DFT results

InGaTeO$_{6}$ (No. 163) (300 K) was studied in r2SCAN, where its wavenumber below which vibrational modes carry 50% of the heat current equals 75 cm^-1 and its wavenumber below which vibrational modes carry 90% of the heat current equals 174 cm^-1.
Within r2SCAN, beta-HfB$_{2}$O$_{5}$ (600 K) is found to have a wavenumber below which vibrational modes carry 50% of the heat current of 77 cm^-1 and a wavenumber below which vibrational modes carry 90% of the heat current of 452 cm^-1.
CeTeCl (P4/nmm) (at 300 K) was studied in r²SCAN+rVV10, where its wavenumber below which vibrational modes carry 50% of the heat current equals 66 cm^-1 and its wavenumber below which vibrational modes carry 90% of the heat current equals 178 cm^-1.
Within r²SCAN+U, SrMn$_{2}$(PO$_{4}$)$_{2}$ (No. 148) (300 K) is found to have a wavenumber below which vibrational modes carry 50% of the heat current of 89 cm^-1 and a wavenumber below which vibrational modes carry 90% of the heat current of 451 cm^-1.
Cd$_{4}$Be$_{3}$Si$_{3}$O$_{12}$S (No. 218) (300 K) was studied in r2SCAN, where its wavenumber below which vibrational modes carry 50% of the heat current equals 41 cm^-1 and its wavenumber below which vibrational modes carry 90% of the heat current equals 131 cm^-1.
Within r2SCAN, shirokshinite (KNaMg$_{2}$Si$_{4}$O$_{10}$F$_{2}$) (300 K) is found to have a wavenumber below which vibrational modes carry 50% of the heat current of 148 cm^-1 and a wavenumber below which vibrational modes carry 90% of the heat current of 316 cm^-1.
Within r2SCAN, CeMnAsO (P4/nmm) (at 300 K) is found to have a wavenumber below which vibrational modes carry 50% of the heat current of 60 cm^-1 and a wavenumber below which vibrational modes carry 90% of the heat current of 223 cm^-1.
Within r2SCAN, LiInSi2O6 (C2/c) (at 600 K) is found to have a wavenumber below which vibrational modes carry 50% of the heat current of 77 cm^-1 and a wavenumber below which vibrational modes carry 90% of the heat current of 352 cm^-1.
Within r2SCAN, BaCuF4 (Cmc21) (at 300 K) is found to have a wavenumber below which vibrational modes carry 50% of the heat current of 43 cm^-1 and a wavenumber below which vibrational modes carry 90% of the heat current of 243 cm^-1.
Within r²SCAN+rVV10, HgCd2Se2S (Cmc21) (at 300 K) is found to have a wavenumber below which vibrational modes carry 50% of the heat current of 21 cm^-1 and a wavenumber below which vibrational modes carry 90% of the heat current of 89 cm^-1.
BiGeSbO6 (P312) (at 300 K) was studied in r2SCAN, where its wavenumber below which vibrational modes carry 50% of the heat current equals 70 cm^-1 and its wavenumber below which vibrational modes carry 90% of the heat current equals 311 cm^-1.
Within r²SCAN+U, BaCoNb2O8 (P-1) (at 300 K) is found to have a wavenumber below which vibrational modes carry 50% of the heat current of 51 cm^-1 and a wavenumber below which vibrational modes carry 90% of the heat current of 479 cm^-1.